Computed values

r2SCAN with HSE06 band edges + a polaron self-interaction correction predicts that Zr<sub>Si</sub> in alpha-quartz SiO<sub>2</sub> (remark: such peaks were too low in GaN) has a photoluminescence peak energy for radiative recombination of a conduction-band electron with the defect in charge state +1 of 3.56 eV.

r²SCAN predicts that O_i in amorphous InGaZnO<sub>4</sub> with a low mass density of 5.24 g/cm³ (at a site where it rests at charge 0 as a peroxide ion, with O bonded to Ga at 1.87 Å, Zn at 2.11 Å, and O bonded to Ga at 1.91 Å, In at 2.54 Å) (remark: a learned potential made the glass; not checked against measurements, and a related check on crystals missed; a single hole may be bound too weakly; one site in one model; a lower form of another sort isn't counted; the holes would rather be in the valence band) has an effective correlation energy U_eff of -0.88 eV.

RPBE//rev-vdW-DF2 predicts that MoF<sub>2</sub>(a) + H(a) → MoF(a) + HF(a) on tetragonal MoSi<sub>2</sub>(112) (Si-terminated) (remark: this method puts whole depositions too far uphill; the surface itself rearranges) has an energy change of the surface reaction, each species adsorbed on its own of -0.50 eV.

ωB97M-V/C-PCM//B3LYP-D4 gives the aqueous cleavage of the Si-C bond of SiF3-CH3 (a cluster model of a low-k organosilicate) by OH⁻ (2 further explicit waters, etchant at 1 mol/L, associative path) (remark: this method missed its lab check) a G(reactant complex) − G(separated reactants) at 25 °C of 34.6 kJ/mol, a Gibbs free energy of the first transition state (Si-O bond formation and H transfer) relative to the separated reactants at 25 °C of 37.8 kJ/mol, a ΔG(separated reactants → intermediate adduct) at 25 °C of -68.5 kJ/mol, a Gibbs energy of the second transition state relative to the separated reactants (Si-O forms, Si-C breaks and H transfer, 25 °C) of 73.8 kJ/mol and a Gibbs free energy of the product complex relative to the separated reactants at 25 °C of -168.9 kJ/mol.

r2SCAN+rVV10 gives an isolated slab with 3 metal-atom layers built from bulk P21/c ZrO<sub>2</sub> in the (110) orientation (before adsorption) (remark: not checked against measurements; the k-mesh can miss a band edge) an ionization energy (IE) on the side with the higher vacuum energy of 5.52 eV, a depth of the valence band maximum below the lower of the two surface vacuum levels of 5.41 eV, an electron affinity E<sub>ea</sub> of the termination with the higher vacuum energy of 1.95 eV, an E<sub>EA</sub> on the low-vacuum-level side of the slab of 1.84 eV and a calculated band-gap energy (counting any surface states) of 3.6 eV.

GGA-PBEsol predicts that tetragonal BaNi<sub>2</sub>As<sub>2</sub> [I4/mmm, No. 139] (r2SCAN lattice parameters and atomic positions) has a ⟨v<sub>F</sub>⟩ of 4.82 ×10⁵ m/s.

rev-vdW-DF2 predicts that the reaction SiH2N(CH3)2* → SiHN(CH3)2* + H* on Si-terminated C49-TiSi2(021) (axes a < c < b) (remark: this method missed its lab check) has an activation barrier relative to the adsorbed reactant of 0.34 eV.

ωB97M-V/SMD//B3LYP-D4 with no outer waters gives the reaction of [Cu(H<sub>2</sub>O)<sub>4</sub>]⁺ with NH<sub>2</sub>OH in water to give [Cu(NH<sub>2</sub>OH)(H<sub>2</sub>O)<sub>3</sub>]⁺ and H<sub>2</sub>O (ligand, in any protonation state: hydroxylamine) (remark: this method missed its lab check; the method's mean absolute error on like measurements is 8.1 log units) a log K for binding at 25 °C of 4.6 and a standard Gibbs free energy change for the reaction at 25 °C of -26.1 kJ/mol.

CCSD(T)//ωB97X-D3(BJ) predicts that the gas-phase dissociative electron attachment e⁻ + Zr(NMe2)(OH)2 → Zr(OH)2 + NMe2⁻ (remark: not checked against measurements; a ground state's spin is unsure) has a thermochemical threshold at 0 K of 3.66 eV.

GGA-PBEsol predicts that Sn-substituted Pca2₁ Hf<sub>0.5</sub>Zr<sub>0.5</sub>O<sub>2</sub>, 12.5% of cation sites (zero stress, one Hf<sub>14</sub>Zr<sub>14</sub>Sn<sub>4</sub>O<sub>64</sub> special quasirandom structure (SQS)) (remark: not checked against measurements) has a bulk modulus K (VRH) of 182 GPa and a Hill average of the shear modulus, μ<sub>H</sub> of 101 GPa.

RPBE//rev-vdW-DF2 predicts that the reaction Co(tmeda)Cl2* → Co(tmeda)Cl* + Cl* on Co/Si-terminated CoSi(100) (tmeda: tetramethylethylenediamine) has an activation barrier relative to the adsorbed reactant of 0.13 eV and a transition-state energy relative to the gas-phase reactant of -1.01 eV.

r²SCAN predicts that an O atom (bonded to 2 In and 1 Ga; 3.94 Å from the defect) at interstitial H (charge +1; as a hydroxyl; nearest metals Zn at 2.3 Å, In at 2.5 Å, Zn at 2.6 Å, In at 2.6 Å and In at 2.8 Å) in amorphous In-Ga-Zn oxide (In:Ga:Zn = 2:2:1) (remark: not checked against measurements; a learned potential made the glass; without the cell's charged background, about 0.2 eV higher per unit of positive charge; with the core hole its sign may differ) has an initial-state O 1s core-level binding energy shift relative to the O average in the defect-free film of -0.20 eV and an initial-state contribution to the O 1s binding energy shift, referenced to the same atom with no defect present of 0.05 eV.

r2SCAN on r2SCAN+rVV10 geometries predicts that a Hf atom (in Cl3Hf; bonded to 3 Cl, and to 3 O of the surface) of the adsorbed product of the step O-H* + HfCl4 → O-HfCl3* + HCl on hydroxylated α-Al2O3(1-102), with 4.1 terminal OH and 4.1 bridging OH per nm² (coverage 0.82 per nm²) (remark: the product may have lower forms) has a Bader effective charge of hafnium in the ground state of 2.56 e, an atoms-in-molecules (AIM) charge on Hf with the core vacancy present and its charge counted of 2.61 e and an extra electrons in the adsorbate's Bader volumes with the core hole relative to the ground state (overestimate of charge transfer) of 0.46.

binary-encounter-Bethe (BEB) theory on Hartree-Fock orbitals with an ωB97M-V threshold predicts that gaseous TeOF2 (name: difluorooxotellurium) (remark: not checked against measurements) has a total electron ionization cross section at 12 eV of 0.0365 Å², a total electron ionization cross section at 15 eV of 0.369 Å², a total electron ionization cross section at 20 eV of 1.30 Å², a total electron ionization cross section at 30 eV of 3.40 Å², a total electron ionization cross section at 50 eV of 5.57 Å² and a total electron ionization cross section at 70 eV of 6.41 Å².

r2SCAN on r2SCAN+rVV10 geometries predicts that a surface In atom (bonded to 5 O; 1.5 Å below the adsorbate-free surface's top heavy atom) beside the adsorbed product of the step O-H* + HfCl4 → O-HfCl3* + HCl on hydroxylated (111)-oriented slab of bixbyite In<sub>2</sub>O<sub>3</sub> with 3.4 bridged OH groups per nm² (surface coverage 0.56 nm⁻²) (remark: the product may have lower forms) has a Bader effective charge of indium in the ground state of 1.88 e and an atoms-in-molecules (AIM) charge on In with the core vacancy present and its charge counted of 2.29 e.

r2SCAN+rVV10 gives the reaction [C2H5S]* + Ru(EtCp)2 → EtCp* + [C2H5S]Ru(EtCp) (Ru(EtCp)2 = bis(ethylcyclopentadienyl)ruthenium) at a full inhibitor layer of ethanethiol (bound by EtSH → C2H5S* + ½ H2; 6.3 per nm²) on clean Ru(0001) surface (simulation cell cross-section 1.57 nm²) (remark: not checked against measurements; a structure isn't fully relaxed; an inhibitor lifts off the surface, over an unknown barrier; from a constrained structure, not a true saddle) a transition-state energy relative to the separated reactants of 5.39 eV and an activation barrier relative to the adsorbed state of 6.10 eV.

a collision-limit estimate on CCSD(T)//PBE0-D3(BJ) gives the gas-phase reaction Ti(nPr)(OMe)3 → Ti(OMe)3 + nPr (remark: not checked against measurements) a log10 of the upper limit to the high-pressure-limit rate constant (s⁻¹) at 200 °C of -4.2, a log10 of the upper limit to the high-pressure-limit rate constant (s⁻¹) at 300 °C of 0.3 and a log10 of the upper limit to the high-pressure-limit rate constant (s⁻¹) at 400 °C of 3.5.

rev-vdW-DF2//r2SCAN+rVV10 predicts that Mo(CO)6 adsorbed on a full inhibitor layer of C6H6 (bound by C6H6 → C6H5* + ½ H2; 2.6 per nm²), less one molecule per cell, on bare Mo(110) (1.54 nm² cell) (remark: not checked against measurements; the adsorbed molecule has taken so much charge that it has all but reacted) has an E<sub>ads</sub> of the molecule (negative = bound) of -4.29 eV.

B2GP-PLYP-D3(BJ)//ωB97X-D3(BJ) predicts that gaseous ScBr (name: scandium monobromide) (remark: the singlet is spin-contaminated, so the true gap may differ much; a ground state's spin is unsure) has a S–T gap E<sub>singlet</sub> − E<sub>triplet</sub> (without ZPVE) of 0.00 eV.

PBE0-D3(BJ)//ωB97X-D3(BJ) gives the gas-phase ion-pair formation e⁻ + Ni(CO)2(CNMe) → Ni(CO)(CNMe)⁻ + CO⁺ + e⁻ (CNMe: methyl isocyanide) (remark: not checked against measurements; the double hybrid and the other functionals disagree) a thermochemical threshold at 0 K of 14.94 eV.

PBE0-D3(BJ)//ωB97X-D3(BJ) gives the gas-phase dissociation Ru(allyl)Br(CO)2 → Ru(allyl)Br(CO) + CO (remark: not checked against measurements) a bond strength (BDE, 0 K) of 1.31 eV.

RPBE ΔSCF on r2SCAN+rVV10 geometries gives an F atom (bonded to Al and Ru of the surface) of adsorbed atomic F on pristine RuAl(110) (surface coverage 1.00 nm⁻²) (remark: not checked against measurements) a chemical shift of the fluorine 1s binding energy relative to fluorine bonded to hydrogen in HF vapour, corrected by adding the work function of the adsorbate-free surface of -5.54 eV.

r²SCAN gives Cl at the Σ13 (510)[001] symmetric tilt grain boundary in fcc Cu (substituting for Cu 1.6 Å from the boundary plane, one solute atom per 0.98 nm²) (remark: this method missed its lab check) a segregation energy from substitutional solution in bulk copper (negative when the solute is bound) of -1.07 eV.

r2SCAN+rVV10 gives the band of the Al-N stretch of NH2 bonded to Al (mixed with the motion of the slab's own bonds; one mode per cell) at the reacting site after the step N-H* + MoO2Cl2 → N-MoO2Cl* + HCl on AlN(10-10), with one NH2 on each top Al and one H on each top N (0.9 nm² cell) (remark: the product may have lower forms) an average interatomic distance in the bonds that stretch of 1.824 Å, a Cartesian IFC between the bonded atoms in the bond direction of 15.8 eV/Å² and a relative contribution of the named vibration to the band of 54 %.